surface obtained by adding 3.4 HBr units per nm² to clean Si(100) with p(2×2) dimer buckling, recoil ejection of Br from the surface, outward normal impulse on an outermost bromine atom bound to 1 surface silicon atom, 1.18 nm² simulation cell at 0 K by r2SCAN molecular dynamics (remark: this method missed its lab check on differences between elements' cohesive energies) -> threshold recoil energy 4.88 eV, ratio of the threshold recoil energy to the frozen-atom removal energy 1.34